| crystal | case | theory | remark | singlet–triplet electronic energy gap (E$_{S}$ − E$_{T}$) [eV] |
|---|---|---|---|---|
| gaseous NiHI | name: hydridoiodonickel | PBE0-D3(BJ)//ωB97X-D3(BJ) | the singlet is spin-contaminated, so the true gap may differ much | 0.50 |
| gaseous IrOCl4⁻ | triplet, anion of: tetrachlorooxoiridium | B2GP-PLYP-D3(BJ)//ωB97X-D3(BJ) | the singlet is spin-contaminated, so the true gap is probably about twice this | 0.24 |
| gaseous RhOI | name: iodooxorhodium | r²SCAN-D4//ωB97X-D3(BJ) | the singlet is spin-contaminated, so the true gap is probably about twice this | 0.24 |
| gaseous W(OMe)2 | name: dimethoxotungsten | PBE0-D3(BJ)//ωB97X-D3(BJ) | the singlet is spin-contaminated, so the true gap is probably about twice this; a ground state's spin is unsure | 0.25 |
| gaseous RhCp(NMe3) | name: (cyclopentadienyl)(trimethylamine)rhodium | r²SCAN-D4//ωB97X-D3(BJ) | - | 0.28 |
| gaseous IrOBr2⁻ | triplet, anion of: dibromooxoiridium | ωB97M-V//ωB97X-D3(BJ) | the singlet is spin-contaminated, so the true gap is probably about twice this | 0.16 |
| gaseous WBr3⁺ | triplet, cation of: tungsten tribromide | ωB97M-V//ωB97X-D3(BJ) | the singlet is spin-contaminated, so the true gap may differ much; a ground state's spin is unsure | 0.05 |
| gaseous MoCl4(NCMe)2 | name: bis(acetonitrile)tetrachloromolybdenum | B2GP-PLYP-D3(BJ)//ωB97X-D3(BJ) | the singlet is spin-contaminated, so the true gap is probably about twice this | 0.32 |
| gaseous TaBr | name: tantalum monobromide | B2GP-PLYP-D3(BJ)//ωB97X-D3(BJ) | the singlet is spin-contaminated, so the true gap is probably about twice this; a ground state's spin is unsure; spin-contaminated | 0.26 |
| gaseous Ni(MeCp)(OH) | name: hydroxo(methylcyclopentadienyl)nickel | PBE0-D3(BJ)//ωB97X-D3(BJ) | the singlet is spin-contaminated, so the true gap is probably about twice this | 0.46 |
| gaseous ZrCl2I⁻ | triplet, anion of: dichloroiodozirconium | PBE0-D3(BJ)//ωB97X-D3(BJ) | the singlet is spin-contaminated, so the true gap may differ much; a ground state's spin is unsure | 0.14 |
| gaseous MoF2Cl⁺ | triplet, cation of: chlorodifluoromolybdenum | PBE0-D3(BJ)//ωB97X-D3(BJ) | the singlet is spin-contaminated, so the true gap is probably about twice this | 0.30 |